DFT results

According to r2SCAN, a neutral Y interstitial in Y6NiSb2 (P-62m) (27-atom cell) has a near-Fermi-level density of states (DOS, window half-width ≈ 0.4 eV) of 0.729 states/eV per atom, a spin polarisation of the electronic states near the Fermi level of 5.11 % and a largest atomic spin magnetic moment of 0.463 μB.